HSE06 on r²SCAN geometries gives an In atom (bonded to 5 O at 2.07 to 2.17 Å) in amorphous InGaZnO4 of low density (4.75 g/cm³) (defect-free, quenched sample 5) (remark: such values missed their lab check, which had only other elements; a learned potential made the glass) a ¹¹⁵In nuclear quadrupole coupling constant (C_Q) of 121 MHz. r2SCAN predicts that an isolated 0.75 nm thick (110) slab of cobalt disilicide (Fm-3m, #225) (thickness: 4 atomic layers, top-side adsorbate: ordered H at 5 atoms/nm², temperature: 300 K, transport direction: [001]) (remark: not checked against measurements) has a width-normalized ballistic conductance of 4.75 G₀/nm, a ballistic conductance normalised to cross-sectional area of 0.490 ×10¹⁵ S/m², a ballistic conductance per area normalized to the bulk value of 0.619, a bulk-normalized conductivity (CRTA, same τ as bulk) of 0.247 and a ballistic conductance ratio G/G_clean (same crystallographic direction) of 0.743. ωB97M-V//PBE0-D3(BJ) gives the gas-phase reaction Fe(CO)4(thf) → Fe(CO)3(thf) + CO (thf: tetrahydrofuran) (remark: this method missed its lab check; unsure, as CCSD(T) disagrees; a ground state's spin is unsure) a BDE_298 of 93.9 kJ mol⁻¹, a Gibbs free energy of reaction at 298 K and 1 bar of 36 kJ mol⁻¹, a Gibbs free energy of reaction at 500 K and 1 bar of -2 kJ mol⁻¹ and a Gibbs free energy of reaction at 700 K and 1 bar of -40 kJ mol⁻¹. r²SCAN+rVV10//rev-vdW-DF2 gives the reaction Ni(CH3N(CH3)CH2C(CH3)O)(dmap)* → Ni(dmap)* + CH3N(CH3)CH2C(CH3)O* on Ni(111) (dmap: 1-dimethylamino-2-propoxide) (remark: the same calculation in rev-vdW-DF2 missed its lab check; no saddle was found on the path) an Ea along the proposed path (from the adsorbed reactant) of 0.33 eV.